Formula, Symmetry, Case, Method, Quadrupole coupling eQVzz/h of ¹⁷O [MHz], Net spin on the atom (in its Voronoi cell) [electrons]
monoclinic HfO2, P21/c, "W on Hf's site next to a vacancy of O, charge +2, spin 1, on the O site with 3 Hf at a mean 2.08 Å, about C1 symmetry, nucleus: O with 1 W at 2.02 Å and 3 Hf at 2.19 to 2.32 Å, 2.02 Å from the atom with the most spin", r2SCAN on HSE06 geometries, -2.61, 0.071
alpha-Al2O3, R-3c, "Zr on Al's site next to Zr on Al's site, charge -1, spin 1/2, about Ci symmetry, nucleus: O with 3 Al at 1.82 to 2.11 Å and 1 Zr at 2.15 Å, 2.15 Å from the atom with the most spin, mean of 2 alike", r2SCAN on HSE06 geometries, 2.76, 0.046